tetragonal PbTiO3(210) deposited on cubic PbS(100) / r2SCAN+rVV10 / work of separation W_sep 0.851 J m-2 / shortest interatomic distance across the interface 2.29 Å / dipole-induced potential shift at the interface -0.00769 eV
trigonal La2O2Se(01-11) deposited on cubic Xe(100) / r2SCAN+rVV10 / work of separation W_sep 0.175 J m-2 / shortest interatomic distance across the interface 3.55 Å / dipole-induced potential shift at the interface 0.434 eV
orthorhombic GeSe(100) deposited on grossite CaAl4O7(100) / r2SCAN+rVV10 / work of separation W_sep 0.528 J m-2 / shortest interatomic distance across the interface 1.88 Å / dipole-induced potential shift at the interface 1.55 eV
trigonal Si3N4(10-10) deposited on half-Heusler VFeSb(110) / r2SCAN+rVV10 / work of separation W_sep 2.69 J m-2 / shortest interatomic distance across the interface 1.86 Å / dipole-induced potential shift at the interface 1.92 eV
hexagonal WN(10-12) deposited on hexagonal GdInO3(10-10) / r2SCAN+rVV10 (remark: this method failed a lab check: work of separation) / work of separation W_sep 2.85 J m-2
trigonal La2O3(0001) deposited on tetragonal SrMoO4(112) / r2SCAN+rVV10 / work of separation W_sep 1.11 J m-2 / shortest interatomic distance across the interface 2.23 Å / dipole-induced potential shift at the interface -0.493 eV
R-3m LiCoO2(10-14) on Fd-3m Si(100) / r2SCAN+rVV10 / work of separation W_sep 2.02 J m-2 / shortest interatomic distance across the interface 1.70 Å / dipole-induced potential shift at the interface -0.795 eV
orthorhombic YCu2Al5 intermetallic (Immm, No. 71) / r2SCAN / adhesion work on the Mg(0001) surface (r2SCAN meta-GGA) 1.27 J m-2 / γ_int with Mg(0001) (r2SCAN) 0.37 J m-2 / Wad/W_coh with Mg(0001) (r2SCAN) 1.041
bcc V(110)/orthorhombic Al4CO4(010) contact, coincidence cell 2 / r2SCAN+rVV10 with HSE06 band edges (remark: this method failed a lab check: a barrier's change between two metals on one substrate) / Ec − EF at the interface 1.72 eV / EF − Ev at the interface 3.49 eV
Pt/GaAs(110) interface / r2SCAN with HSE06 band edges (remark: this method failed a lab check: a barrier's change between two contacts on one III–V crystal; this method failed a lab check: a barrier's change between two nitrides or other such compounds on Si or Ge) / Ec − EF at the interface 0.695 eV / EF − Ev at the interface 0.530 eV; vs experiment: Pt on GaAs: Schottky barrier for electrons = 0.86 eV ((100) face, n-type), Schottky barrier for holes = 0.48 eV (p-type, vacuum-cleaved surface, capacitance-voltage)
M-LiTa3O8(110) deposited on tetragonal AlInAs2(100) [zincblende (110)], coincidence cell 2 / r2SCAN+rVV10 / work of separation W_sep 1.08 J m-2 / shortest interatomic distance across the interface 1.75 Å / dipole-induced potential shift at the interface 1.12 eV
tetragonal Sn(110)/cubic La2Hf2O7(110) contact / r2SCAN+rVV10 with HSE06 band edges (remark: this method failed a lab check: a barrier's change between two metals on one substrate) / Ec − EF at the interface 2.16 eV / EF − Ev at the interface 3.75 eV
I41/amd Zr9S2(110) on Fm-3m Na2Se(110) / r2SCAN+rVV10 (remark: this method failed a lab check: work of separation) / work of separation W_sep 1.18 J m-2
tetragonal CoPt(101) deposited on MAX-phase Ti2AlN(0001) / r2SCAN+rVV10 / work of separation W_sep 5.52 J m-2 / shortest interatomic distance across the interface 2.44 Å / contact potential difference 0.394 eV
W0.75Mo0.25S2/PtSTe van der Waals heterostructure / HSE06 with r2SCAN's spin-orbit shift / calculated band gap Eg of PtSTe 1.23 eV / calculated band gap Eg of W0.75Mo0.25S2 2.05 eV
hexagonal PbI2(0001) [4H polytype] on a cubic GaAs(111)B substrate / r2SCAN+rVV10 with HSE06 band edges / band offset VBM(PbI2) − VBM(GaAs) -2.43 eV / band offset CBM(PbI2) − CBM(GaAs) -1.54 eV
orthorhombic BaSiN2(010) deposited on cubic CeO2(110) / r2SCAN+rVV10 / work of separation W_sep 0.872 J m-2 / shortest interatomic distance across the interface 2.72 Å / dipole-induced potential shift at the interface -1.88 eV
orthorhombic CuTe(001) deposited on orthorhombic TiSi(210) / r2SCAN+rVV10 / work of separation W_sep 0.485 J m-2 / shortest interatomic distance across the interface 2.85 Å / contact potential difference -0.109 eV
hexagonal Re(10-10)/γ-AgI(111)A contact, coincidence cell 3 / r2SCAN+rVV10 with HSE06 band edges (remark: this method failed a lab check: a barrier's change between two metals on one substrate) / Ec − EF at the interface 1.11 eV / EF − Ev at the interface 1.17 eV
tetragonal Cr5B3(112) deposited on orthorhombic Sr3As4(010) / r2SCAN+rVV10 (remark: this method failed a lab check: work of separation) / work of separation W_sep 2.81 J m-2
Fm-3m Ar(111) on Fd-3m Si(111), fit 4 / r2SCAN+rVV10 with HSE06 band edges / band offset VBM(Ar) − VBM(Si) -5.79 eV / band offset CBM(Ar) − CBM(Si) 3.51 eV
Zn on SiGe(110) / r2SCAN / interface energy E_int 0.839 J m-2
fcc Cu(100)/tetragonal SnF4(001) contact / r2SCAN+rVV10 with HSE06 band edges (remark: this method failed a lab check: a barrier's change between two metals on one substrate) / Ec − EF at the interface -0.00753 eV / EF − Ev at the interface 5.55 eV
Pmc21 AlGaN2(100) [wurtzite (11-20)] on P-43m Cu3VS4(110), fit 2 / r2SCAN+rVV10 / work of separation W_sep 1.02 J m-2 / shortest interatomic distance across the interface 1.90 Å / dipole-induced potential shift at the interface 0.361 eV
Sn(101) contact to WSe2 monolayer / r2SCAN+rVV10 / work of adhesion W_adh for rigid separation 0.360 J m-2 / interlayer distance 3.19 Å / work function Φ of the contact 4.36 eV / vacuum-level shift ΔE_vac upon sheet adsorption 0.0713 eV
tetragonal BiOF(001) on a zinc-blende ZnTe(100) substrate / r2SCAN+rVV10 with HSE06 band edges / band offset VBM(BiOF) − VBM(ZnTe) -3.01 eV / band offset CBM(BiOF) − CBM(ZnTe) -0.846 eV
hexagonal Hf5Si3(0001)/tetragonal TlInSe2(100) contact / r2SCAN+rVV10 with HSE06 band edges (remark: this method failed a lab check: a barrier's change between two metals on one substrate) / Ec − EF at the interface 0.161 eV / EF − Ev at the interface 0.788 eV
trigonal strontium magnesium oxide SrMg2O3 (P-3m1, No. 164) / r2SCAN / magnetic moment per atom 0.00 μ_B/atom
Ag(110) contact to ZrSe2 monolayer / r2SCAN+rVV10 / work of adhesion W_adh for rigid separation 0.895 J m-2 / interlayer distance 2.37 Å / work function Φ of the contact 4.15 eV / vacuum-level shift ΔE_vac upon sheet adsorption 0.879 eV
TiNb2C2 (R-3m) / r2SCAN / V/N 12.5 Å³ per atom
tetragonal Hf2Ge(112) deposited on orthorhombic AlGaN2(010) [wurtzite (10-10)] / r2SCAN+rVV10 / shortest interatomic distance across the interface 2.09 Å / dipole-induced potential shift at the interface -0.342 eV
tetragonal MgNbRu2 intermetallic (P4/mmm, No. 123) / r2SCAN / bulk modulus 176 GPa